compound	symmetry	case	method	remark	result
gaseous MoO2ClI	-	name: chloroiododioxomolybdenum	CCSD(T)//ωB97X-D3(BJ)	not checked against measurements; probably a little low, as the bonds to iodine come out too short	vertical electron affinity 2.02 eV; vertical detachment energy of the anion 2.96 eV
bare Ru(0001)	-	band of the rock of CH3 bonded to Ru and Si (the 2nd highest in wavenumber of 3 such; one mode per cell) at the reacting site before the step Cl* + SiMe3* → SiMe3Cl (earlier: SiMe3Cl dissociates at its bond to Cl), 1.0 nm² cell	DFT-PBEsol	such values missed their lab check in r2SCAN+rVV10	harmonic wavenumber 731 1/cm
amorphous In-Ga-Zn oxide (In:Ga:Zn = 2:1:3)	-	O atom (bonded to 1 In and 3 Zn; 3.55 Å from the defect) at interstitial H (charge -1; as a hydroxyl; nearest metals Ga at 2.4 Å, Zn at 2.5 Å, Zn at 2.5 Å, In at 2.5 Å and Zn at 2.6 Å)	HSE06 on r2SCAN geometries	such values missed their lab check; a learned potential made the glass; it may ionize in a larger cell; metals trap two of the electrons, and in HSE06 such forms are almost never as stable as charge +1; includes a lasting rearrangement of the glass	¹⁷O quadrupolar coupling constant C_Q -2.51 MHz
trigonal silicon dioxide	P3₁21	low-quartz structure, tension ∥ [101̄0], all other σij = 0	DFT-r2SCAN	-	strain energy at 27.5% tensile strain 344.2 meV per atom; strain energy at 30% tensile strain 418.1 meV per atom; strain energy at 32.5% tensile strain 498.5 meV per atom; strain energy at 35% tensile strain 584.7 meV per atom; strain energy at 37.5% tensile strain 676.3 meV per atom; strain energy at 40% tensile strain 772.7 meV per atom
amorphous InGaZnO4 of low density (5.53 g/cm³)	-	O atom (bonded to 1 In, 1 Ga and 1 Zn at 1.79 to 2.14 Å), defect-free, quenched sample 8	r2SCAN with semicore states	such values missed their lab check; a learned potential made the glass	¹⁷O quadrupolar coupling constant C_Q 5.41 MHz
bare Si(100), with buckled dimers (p(2×2))	-	W atom (in C5O5W; bonded to 5 C, and to Si of the surface) of reacted W(CO)6 (split into C5O5W (on Si) and CO (on Si)), coverage 0.85 per nm²	r2SCAN ΔSCF on r2SCAN+rVV10 geometries	its lab check passed, but had no case like this; its calibration, in a metal, may not carry over; other products may be lower; less sure for a transition metal in a compound	BE(W 4f7/2) relative to E_vac of the surface prior to adsorption (single-line experimental calibration) 36.62 eV
dissociation step *Si(CH₃)₃ → *Si(CH₃)₂ + *CH₃ on the (110) facet of Mo	-	-	RPBE//rev-vdW-DF2	not checked against measurements	energy of reaction with all species adsorbed separately -0.32 eV
orthorhombic K₃Au₅Tl	Imma	r2SCAN-optimized geometry with lattice parameters a < c < b	DFT-r2SCAN	-	(ρ₀λ)_a, constant mean free path 29.3 ×10⁻¹⁶ Ω m²; resistivity–mean free path product for transport along b, constant-λ approximation 50.3 ×10⁻¹⁶ Ω m²; ρ₀λ product along c (constant mean free path approximation) 44.5 ×10⁻¹⁶ Ω m²; ρλ product (constant mean free path, from the direction-averaged conductivity) 39.2 ×10⁻¹⁶ Ω m²
(2×1)-reconstructed Si₀.₅Ge₀.₅(100) surface with each dimer atom terminated by one hydrogen atom	-	etch step (*Ge)Si(OH)3 + H2O(g) → *GeH + Si(OH)4(g) (H2O breaking the last Si-Ge back bond; once the site has reacted with 2 H2O), Si center with bond distances of 1.63, 1.64 and 1.64 Å to O and 2.39 Å to Ge before reaction, 2.39 Å bond cleaved, 1.22 nm² simulation cell	r2SCAN+rVV10	its k-points omit Γ, so the gap may be too wide; one random arrangement of the alloy	HOMO level of the slab before the etch step (E_vac = 0) -5.14 eV; slab LUMO energy vs. vacuum before the reaction step -3.40 eV
B1-phase Al₀.₇₅Sc₀.₂₅N with Y occupying 4.17% of cation sites	-	fully relaxed Al₃₄Sc₁₂Y₂N₄₈ supercell, one special quasi-random structure	r2SCAN+rVV10	-	effective coordination number around Al 5.8; mean bond distance of Al to its bonded neighbours 2.070 angstrom; effective coordination number around Sc 5.9; mean bond distance of Sc to its bonded neighbours 2.163 angstrom; effective coordination number around Y 5.9; mean bond distance of Y to its bonded neighbours 2.225 angstrom
attack of F⁻(aq) that cleaves the Hf–O linkage in HfF₃–OSi(OH)₃ (a molecular model of hafnium silicate)	-	plus 3 explicit H2O, etchant conc. 1 M, route beginning with attachment of the incoming group to the metal	LC-ωPBE-D3(BJ)/SMD//B3LYP-D4	this method missed its lab check; the change with temperature is unreliable; rough, as its top isn't a saddle; the metal has fewer neighbors than in many solids, so may react far more easily than its film; the metal may hold too few waters; ωB97M-V's barriers on metals are below measured ones; forms with a further bridge, which can be much lower, were left out	per-bond log10 TST rate (rate in s⁻¹) for 1 M etchant at T = 80 °C 4.3
Cu (111), bare	-	inhibitor layer of butylphosphonic acid (bound by BuPO3H2 → PC4H10O3* + ½ H2), cell footprint 1.48 nm²	r2SCAN+rVV10	this method missed its lab check on layers' densities and losses	maximum coverage before sites run out or added molecules gain over 1.0 eV less than the first 5.4 molecules per nm²